Calculated properties

1. Ge dangling bond with mixed back-bonding (two Si, one Ge) near SiO2-covered relaxed Si0.5Ge0.5(001), 0.6 Å into the Si0.5Ge0.5 from interface 2: HSE (remark: one site in one model; shallow levels aren't counted) lowest-energy charge state with the Fermi level at the Si0.5Ge0.5 valence band edge 0.00 e, favored charge state under n-type-limit conditions, E_F = E_C of Si0.5Ge0.5 -1 e